DFT (PBEsol) run on Hf2ZrTiO8 in Pmm2, No. 25 (remark: doubtful: it includes the strain energy of another functional's geometry) finished: energy of formation = -3.35 eV per atom
WC run on LaNiSi in I4_1md, No. 109 finished: density of states within about 0.2 eV of the Fermi level = 0.779 states/eV per atom
rigid-ion Morse (force field) run on rhombohedral BaTiO3 in R3m, No. 160, (0001) plane strained biaxially by +1.2% (remark: doubtful) finished: lowest optical phonon at the zone centre (negative if imaginary) = 182.7 cm⁻¹
BLYP+D3 run on Sb2S3, free-standing 2D crystal, strained +2% along both in-plane axes finished: energy relative to the unstrained cell = 3.530 meV/atom, mean in-plane stress, positive in tension = 0.829 N/m